Computed values

Calculations on the neutral Si(Co) defect in Co3Al3Si (R-3m) (28-atom supercell) with DFT-HSE06 yield an average DOS within approximately ±0.4 eV of the Fermi level of 0.248 states/eV per atom, a degree of spin polarisation around EF of 3.04 %, a total spin magnetic moment of the cell of 7.26 μB and a highest spin magnetic moment among all atomic sites of 0.923 μB.
Calculations on the neutral V(S) defect (site 1 of 4) in In5S7 (C2/m) (36-atom supercell) with DFT-r2SCAN yield a mean outward NN displacement Δr around the defect of -0.259 Å and a largest atomic shift in the host crystal of 0.327 Å.
Calculations on HfZr2MoC4 (R3m) with MACE-MPA-0 (machine-learned potential) (remark: without LO-TO splitting) yield a highest phonon wavenumber at q = 0 (without LO–TO splitting) of 659 cm-1.
Calculations on the neutral Al(Zn) defect (9-fold site) in Zn13Al2 (R-3m) (30-atom supercell) with DFT-r2SCAN yield an average DOS within approximately ±0.4 eV of the Fermi level of 0.251 states/eV per atom.
With DFT-PBEsol, we obtain for Sn substituting for Ga (next to 1 N) in Ga7AlN5As3 (P3m1) (1 in 14) a ΔE_sub of 1.96 eV.
Calculations on ScIrGa(100) surface (Pnma) (film thickness 12.6 Å) with PET-MAD-S 1.6 (machine-learned potential) yield a surface energy γ of 1.69 J m⁻².
Calculations on the Ge(As) defect in BaRu2AsP (I4mm) (substituted fraction x = 1/5) with DFT-PBEsol yield a ΔE_sub of 0.57 eV.
With DFT-PBEsol, we obtain for Mg2Pd3Sb(11-20) surface (P-3m1) (film thickness 4.5 Å) a surface energy γ of 0.98 J m⁻².